Computed values

formula, space group, case, functional, density of states N(E) averaged over approximately E_F ± 0.2 eV [states/eV per atom]
Ag₆Al, "I4/mmm, tetragonal", "(0 0 1) slab, 13.5 Å film", LDA, 0.232
BaAu₄As₂, "C2/m, monoclinic", "(0 1 0) slab, 13.2 Å film", AM05, 0.200
Ag4SnSb, P4/mmm, "(110) surface, 7.8 Å film", HSE06, 0.339
Hf3RhCu2, P4/mmm, -, mBEEF, 1.028